Calculated properties

Formula & Space group & Functional & Computed band gap [eV] & experiment \\
\hline
bowieite (Rh$_2$S$_3$) & - & HSE06 & 1.19 & band gap 0.8 eV (orthorhombic, thermal gap) \\
tetragonal zircon BiVO4 & I41/amd & HSE06+D3 & 3.73 & - \\